First-principles data

HfTi2S6 in #162 (biaxial ε∥ = -0.5%, (0001) plane) was studied in PET-MAD-S 1.6+D3(BJ) (machine-learned potential), where its total energy per atom referenced to zero strain equals 0.529 meV per atom and its half-trace of the in-plane stress tensor (compression negative) equals -0.852 GPa.
Within PET-OMat-S (machine-learned potential), MgCd4S2Se3 in #44 (biaxial ε∥ = +3%, (001) plane) is found to have a total energy per atom referenced to zero strain of 6.737 meV per atom and a half-trace of the in-plane stress tensor (compression negative) of 1.285 GPa.
Hg2Zn3Se4Te in #160 (biaxial ε∥ = +0.5%, (0001) plane) was studied in PBEsol, where its total energy per atom referenced to zero strain equals 0.385 meV per atom and its half-trace of the in-plane stress tensor (compression negative) equals 0.472 GPa.
Within r2SCAN+D3(BJ), 2H-WSe2 (+1% [11-20] uniaxial strain) is found to have a total energy per atom referenced to zero strain of 1.158 meV per atom and a tension-positive uniaxial stress of 1.850 GPa.
W in Im-3m (+2.25% uniaxial strain along [110], other dimensions held) was studied in spline MEAM (force field), where its total energy per atom referenced to zero strain equals 12.67 meV per atom and its tension-positive uniaxial stress equals 10.79 GPa.
Mg3Nb2O8 in #12 (-1.5% [001] uniaxial strain) was studied in r²SCAN, where its total energy per atom referenced to zero strain equals 1.259 meV per atom and its tension-positive uniaxial stress equals -2.271 GPa.
Within r2SCAN+rVV10+SOC, CuNbO3 in C2/m (+2% biaxial strain in the (001) plane) is found to have a total energy per atom referenced to zero strain of 3.540 meV per atom and a half-trace of the in-plane stress tensor (compression negative) of 2.033 GPa.
Li2O in Pnma (+0.8% uniaxial strain along [100]) was studied in r²SCAN (remark: doubtful: the cell may not be fully relaxed), where its total energy per atom referenced to zero strain equals -0.006 meV per atom.
Within r²SCAN, MgHg6Te7 in #160 (+0.8% [0001] uniaxial strain) is found to have a total energy per atom referenced to zero strain of 0.343 meV per atom and a tension-positive uniaxial stress of 0.399 GPa.
Pb2GeSn in #156 (biaxial ε∥ = -1.6%, (0001) plane) was studied in PBEsol (remark: doubtful), where its total energy per atom referenced to zero strain equals 4.310 meV per atom.
Within PBEsol, InGa2P2As in #119 (biaxial ε∥ = +3.6%, (001) plane) is found to have a total energy per atom referenced to zero strain of 18.10 meV per atom and a half-trace of the in-plane stress tensor (compression negative) of 3.538 GPa.
Within PET-OMAD-S+D3(BJ) (machine-learned potential), In3GaP3As in #6 (biaxial ε∥ = -1.5%, (001) plane) is found to have a total energy per atom referenced to zero strain of 4.268 meV per atom and a half-trace of the in-plane stress tensor (compression negative) of -1.931 GPa.